Calculated properties

Crystal; Symmetry; System; Method; Remark; Result
a-SiO2 (4.1 OH/nm²); -; "N atom (in C6H6N; bonded to H and C, and to Si of the surface) of the adsorbed product of the step OH* + aniline → NHPh* + H2O, 0.69 nm⁻² coverage"; HSE06 ΔSCF on r2SCAN+rVV10 geometries; "its lab check passed, but had no case like this; one small patch, and a learned potential made the glass; the surface is metastable, as it has a lower form; the product may have lower forms"; core-level N 1s binding energy (from the vacuum level of the adsorbate-free surface, calibrated to one measured line) 404.61 eV
GaAs; F-43m, no. 216; under (110)[001] shear, all other stress components relaxed; RPBE; not checked against measurements; engineering shear strain at the peak stress 28 %
polar orthorhombic (Pca21) HfO2 with Ce on 37.5% of the cation sites; -; stress-free, one quasi-random Hf20Ce12O64 cell, single domain, axis 1 the long one and 3 along the polarization as counted from fluorite; DFT (r2SCAN); "not checked against measurements; the polar phase is strongly distorted; functionals disagree widely"; "piezoelectric constant d33 -0.6 pm/V; piezoelectric constant d33,f of a clamped film (along c) -0.25 pm/V"
gaseous GaMe2(CH2SiMe3); -; name: dimethyl(trimethylsilylmethyl)gallium; r2SCAN-D4//ωB97X-D3(BJ); "not checked against measurements; the ion is at best metastable"; "adiabatic electron affinity 0.10 eV; anion vertical detachment energy 0.87 eV"
isolated system of one neutral sulfur atom and one neutral argon atom; -; head-on impact, CM-frame energies, lowest electronic state obtained; scalar-relativistic MP2; not checked against measurements; distance of closest approach (at 1000 eV) 0.4397 Å
Al3Sc; Pm-3m, no. 221; unsupported 1.88-nm-thick nanosheet with (110) faces, made, 13 atomic planes thick, aluminum outermost on each side; PBEsol on rescaled r2SCAN geometries; not checked against measurements; "excess energy over the bulk crystal (0 K, surplus atoms referred to Al metal) 0.159 eV/atom; excess energy per nominal surface area (0 K, surplus atoms referred to Al metal) 1.41 J/m²"
gas-phase dissociative electron attachment e⁻ + Rh(hfac)(C2H4) → Rh(C2H4)⁻ + hfac; -; hfac: hexafluoroacetylacetonato; ωB97M-V//ωB97X-D3(BJ); "not checked against measurements; spin-contaminated"; thermochemical threshold energy at 0 K 3.40 eV
SrPd2As2; I4/mmm; r2SCAN structure; r2SCAN + Boltzmann transport with a constant mean free path; "this method missed its lab check; the bands' parts of the mean Hall coefficient nearly cancel, so unequal scattering could change even its sign"; "apparent carrier density from the size of the mean Hall coefficient at 295 K 18.7 ×10²² cm⁻³; Hall mobility at 295 K per nm of mean free path 0.225 cm²/(V s)"
Os; P6_3/mmc, no. 194; suspended 0.73 nm diameter [0001]-oriented nanowire, 13 atoms in one repeat length; DFT (r2SCAN); magnetic here, unlike the bulk, perhaps spuriously; "mean change in bond length on relaxing from the ideal cut -2.5 %; largest distance between nuclei across the wire 5.5 Å"
amorphous mixed oxide of indium, gallium and zinc in the atomic proportions 1:1:4; -; "O atom (bonded to 1 In, 1 Ga and 2 Zn; 2.92 Å from the defect) at an O vacancy holding one H (charge +1; as H on metal; the missing O was bonded to 1 Ga and 2 Zn; nearest metals Ga at 1.7 Å, Zn at 1.9 Å, Zn at 2.9 Å, Ga at 3.4 Å and Zn at 3.4 Å)"; DFT (r2SCAN); "such values missed their lab check; a learned potential made the glass"; "quadrupole coupling C_Q of ¹⁷O 3.64 MHz; field-gradient asymmetry η 0.43"
4H-SiC; P63mc; interstitial P; DD-RSH-CAM; "a lower state may be missing; a further charge may be stable; this method missed its lab check"; "highest stable charge 3 e; lowest stable charge -1 e"
the gas-phase reaction GeMe3(Me-amd) → GeMe2(Me-amd) + Me; -; Me-amd: N,N'-dimethylacetamidinato; CCSD(T)//PBE0-D3(BJ); -; bond dissociation enthalpy at 298 K 337.3 kJ/mol
amorphous mixed oxide of indium, gallium and zinc in the atomic proportions 2:2:1; -; "Zn atom (bonded to 4 O; to 5 O without the defect; 3.77 Å from the defect) at interstitial H (charge -1; as H on metal; nearest metals Ga at 1.6 Å, Ga at 2.4 Å, Zn at 2.5 Å, Zn at 3.0 Å and In at 3.5 Å)"; LAK on r2SCAN geometries; "such values missed their lab check; a learned potential made the glass; usually not the lowest form at this charge; includes a lasting rearrangement of the glass"; quadrupole coupling C_Q of ⁶⁷Zn 9.2 MHz
wurtzite GaN; P6_3mc, no. 186; point defect Sn_Ga, defect charge +1, conc. 1E20 cm-3, w/o free-carrier scattering, directional avg.; PBEsol (partly with r2SCAN force constants) + T-matrix and Boltzmann transport; the same calculation in r2SCAN missed its lab check on dopants that give free carriers; lattice thermal conductivity at 300 K (with only the defect's mass change) 158 W/(m K)
gaseous BMe2(OSiMe3); -; name: dimethyl(trimethylsiloxy)borane; binary-encounter-Bethe (BEB) theory on Hartree-Fock orbitals with an ωB97M-V threshold; not checked against measurements; "electron-impact ionization rate coefficient (Maxwellian electrons, kT = 2 eV) 2.7e-16 m³/s; electron-impact ionization rate coefficient (Maxwellian electrons, kT = 3 eV) 2.7e-15 m³/s; electron-impact ionization rate coefficient (Maxwellian electrons, kT = 5 eV) 2.1e-14 m³/s; electron-impact ionization rate coefficient (Maxwellian electrons, kT = 10 eV) 1.3e-13 m³/s"
CoSi2; Fm-3m; free-standing 1.77 nm thick (100) film, 13 atomic layers, both faces Si-terminated, 300 K, current along [001]; DFT (r2SCAN); not checked against measurements; "ballistic conductance per width (Fermi level shifted by -0.2 eV) 19.4 G₀/nm; ballistic conductance per width (Fermi level shifted by -0.1 eV) 20.1 G₀/nm; ballistic conductance per width (Fermi level shifted by +0.1 eV) 18.6 G₀/nm; ballistic conductance per width (Fermi level shifted by +0.2 eV) 17.2 G₀/nm"
bare (111)-oriented Cu2O surface; -; ordered monolayer of the amine C4H11N (R-NH2 → RNH2*, R = butyl), packing density 4.84 molecules/nm², 3 per supercell; BEEF-vdW on rev-vdW-DF2 geometries; "this kind of calculation missed its lab check; such changes were mostly too negative; a non-stoichiometric surface may be more stable; not every molecule is bonded to the surface; includes a rearrangement of the surface"; change in work function on coating (the step in the vacuum level, with no band bending) -2.45 eV
TiN; Fm-3m; open step along [11-2] on the N-ended (111) surface, unreconstructed, one layer high, from the vicinal (375) surface with terraces 7.4 Å wide, second lowest-energy edge termination in PBEsol at midway chemical potentials, whose least coordinated atom is N with 2 neighbours, stoichiometric; DFT (PBEsol); -; "number of missing neighbours per period (within 2.53 Å, beyond the terraces') 2; step period 5.16 Å; step height 2.43 Å"
zinc blende AlN with Sc on 58.3% of the cation sites; -; stress-free, one quasi-random Sc28Al20N48 cell; r2SCAN+rVV10; -; lattice constant a 4.655 Å
the reaction CCCCC* → CCC* + C2* on Al/Co-terminated CoAl(110); -; -; optB88-vdW//rev-vdW-DF2; the same calculation in rev-vdW-DF2 missed its lab check; activation barrier from the adsorbed reactant 1.44 eV
isolated system of one neutral lithium atom and one neutral mercury atom; -; lowest electronic state found, relative to the separated-atom limit; scalar-relativistic PBE0; not checked against measurements; "interaction energy (0.9 Å apart) 59.19 eV; interaction energy (1 Å apart) 38.97 eV; interaction energy (1.1 Å apart) 26.13 eV; interaction energy (1.2 Å apart) 17.86 eV; interaction energy (1.3 Å apart) 12.42 eV; interaction energy (1.4 Å apart) 8.737 eV"
(-111)-oriented monoclinic HfO2 after surface hydroxylation (2.3 × 10¹⁴ terminal and 2.3 × 10¹⁴ bridging OH groups/cm²); -; "C atom (in C2H6HfO2; bonded to 3 H and O; C-O 1.40 Å) of the adsorbed product of the step O-H* + O-Hf(OMe)3* → (O)2Hf(OMe)2* + MeOH (earlier: Hf(OMe)4 monomer binds at O-H and loses OMe as MeOH), 0.76 nm⁻² coverage"; PBEsol ΔSCF on r2SCAN+rVV10 geometries; "its lab check passed, but had no case like this; the product may have lower forms"; core-level C 1s binding energy (from the vacuum level of the adsorbate-free surface, calibrated to one measured line) 291.74 eV
Ru(0001)-(2×2) with 0.25 ML of O in hcp sites; -; "O atom (in CH3O3S; bonded to S, and to Ru of the surface; one of 3 alike) of reacted MeSO3H (split into CH3O3S (on Ru) and H (on O)), 0.99 nm⁻² coverage"; RPBE ΔSCF on r2SCAN+rVV10 geometries; "not checked against measurements; other products may be lower"; core-level O 1s binding-energy shift (relative to O bonded to S in gaseous MeSO3H, after adding the adsorbate-free surface's work function) -1.14 eV
bare MgO(100); -; etch step HCl(g) → Cl (on 1 Mg) + H (on 1 O) (HCl splitting its H-Cl bond, starting over Mg and O), 1.41 nm² cell; rev-vdW-DF2//r2SCAN+rVV10; not checked against measurements; reaction energy (from the separated reactants to the product) -1.15 eV